Calculated properties

r²SCAN + spin-orbit coupling gives MgTiCo2 in P4/mmm a magnetic anisotropy constant of -0.63 MJ/m³ and a magnetic anisotropy energy of -0.11 meV per magnetic atom.
r²SCAN with HSE06's shift predicts that amorphous Ge47Sb15Se38 (remark: a learned potential made the glass; this method failed a lab check: Tauc gap, between like materials) has a computed Tauc gap of 0.594 eV.
DFT (r2SCAN) predicts that La2Sc2Si2N in I4/mmm, no. 139 has a quadrupole coupling size (Sc) of 42.0 MHz, a highest NQR line (Sc) of 8.98 MHz, a field gradient Vzz (Si) of -0.06 ×10²¹ V/m² and a field gradient Vzz (N) of 1.78 ×10²¹ V/m².
r²SCAN with HSE06 band edges predicts that aluminum on the germanium site in SrGa2Ge2O8 in P21/c, no. 14 (site 4e at 0.06 0.08 0.74, in the growth that favours it most) (remark: further charges may be stable) has a formation energy with Fermi level at valence band top (charge 0) of 1.90 eV and a formation energy with Fermi level at valence band top (charge -1) of 3.94 eV.
GW (G₀W₀@r²SCAN) gives Zn4InGaO7 in P63/mmc, no. 194 a computed least direct gap of 3.38 eV, a computed band gap with spin-orbit coupling of 3.37 eV and a computed least direct gap with spin-orbit coupling of 3.37 eV. When Zn4InGaO7 (amorphous) is measured, the optical gap is 2.85 eV (298 K, nominal target composition, film Zn content differs, Tauc plot).
DFT (r2SCAN) gives Ir3Ga2S2 in R-3m, no. 166 a field gradient Vzz (Ir) of 3.16 ×10²¹ V/m², a field gradient's asymmetry (Ir) of 0.92, a quadrupole coupling size (Ir) of 62.4 MHz and a highest NQR line (Ir) of 35.3 MHz.
r²SCAN + spin-orbit coupling predicts that Pt2FeGe in Fmmm has an orbital moments (spins along a, Fe) of 0.018 μB, an orbital moments (spins along a, Ge) of 0.005 μB, an orbital moments (spins along b, Fe) of 0.060 μB and an orbital moments (spins along b, Ge) of 0.004 μB.
DFT (r2SCAN) gives LaPtSi in P-6m2 a field gradient Vzz (Pt) of 33.0 ×10²¹ V/m² and a field gradient's asymmetry (Pt) of 0.00.
DFT (r2SCAN) predicts that Mn3FeO8 in P63mc, no. 186 has a Curie Weiss temperature of -227 K.
DFT (r2SCAN) gives NiPtAu in I4mm a field gradient Vzz (Pt) of 3.26 ×10²¹ V/m² and a field gradient's asymmetry (Pt) of 0.00.
r²SCAN+rVV10 with HSE06 band edges gives In vacancy in In8As7P in F-43m (site 16e at 0.13 0.13 0.13) a transition level above valence band (+3/+1) of 0.06 eV and a transition level below conduction band (+3/+1) of 0.47 eV.
DFT (r2SCAN) gives the Mössbauer signal from 193Ir nuclei in CeIrH4 in C2/c, no. 15 a quadrupole splitting (Ir) of 12.86 mm/s, a field gradient Vzz (Ir) of 83.3 ×10²¹ V/m² and a field gradient's asymmetry (Ir) of 0.04.
DFT (r2SCAN) gives Al on Si's site next to B on C's site in 4H-SiC in P63mc a metastable transition level above valence band (+4/+3) of -0.05 eV.
GW (G₀W₀@r²SCAN) gives Ag2HgGeSeS3 in Cm, no. 8 a computed band gap of 1.1 eV.
DFT (r2SCAN) predicts that LiPdF6 in R-3, no. 148 has a spin wave stiffness of 339 meV Å² and an exchange stiffness of 1.5 pJ/m.
r²SCAN + spin-orbit coupling gives Ba3FeSbO7 in I4mm, no. 107 an orbital moments (spins along c, Fe) of 0.020 μB and an orbital moments (spins along [110], Fe) of 0.019 μB.
hybrid DFT (HSE06) gives SnV6O12 in R-3, no. 148 a computed band gap of 0.6 eV.
r²SCAN with HSE06 band edges predicts that a native cadmium interstitial in ordered Cd0.75Zn0.25O in Pmn21, no. 31 (in the growth that favours it most) (remark: further charges may be stable) has a formation energy with Fermi level at valence band top (charge +2) of -2.06 eV, a formation energy with Fermi level at valence band top (charge +1) of -0.80 eV and a formation energy with Fermi level at valence band top (charge 0) of 0.49 eV.
DFT (r2SCAN) gives Rb2SrOs2O7 in I4/mmm, no. 139 a field gradient Vzz (Os) of -21.9 ×10²¹ V/m², a field gradient's asymmetry (Os) of 0.00, a quadrupole coupling size (Os) of 456 MHz and a highest NQR line (Os) of 228 MHz.
r²SCAN+rVV10 with HSE06 band edges predicts that H vacancy in Hg(NO3)(OH) in P21/c has a transition level above valence band (+1/0) of 1.19 eV, a transition level below conduction band (+1/0) of 2.60 eV, a transition level above valence band (0/-1) of 1.48 eV and a transition level below conduction band (0/-1) of 2.30 eV.
hybrid DFT (HSE06) gives Ni on Sn's site in amorphous SnO2 (mean over sites) (remark: this method failed its lab check; a learned potential made the glass) a transition level above valence band (-1/-2) of 1.65 eV and a transition level below conduction band (-1/-2) of 0.65 eV.
DFT (r2SCAN) gives a neutral magnesium vacancy in MgSb2O4 in P42/mbc, no. 135 (Mg-rich) (remark: ends as Sb on Mg's site beside a vacancy of Sb) a change of net moment of 0.0 μB.
r²SCAN+rVV10 predicts that LiTlHPO3 in C2, no. 5 has a rms displacement at 298 K (H, a) of 0.174 Å, a rms displacement at 298 K (H, b) of 0.208 Å, a rms displacement at 298 K (H, c) of 0.206 Å, a rms displacement at 298 K (P, a) of 0.121 Å, a rms displacement at 298 K (P, b) of 0.113 Å and a rms displacement at 298 K (P, c) of 0.112 Å.
r²SCAN + spin-orbit coupling gives Fe2Pd8Si in C2/m, no. 12 an orbital moments (spins along b, Fe) of 0.057 μB and an orbital moments (spins along [0.36 0 1], Fe) of 0.064 μB.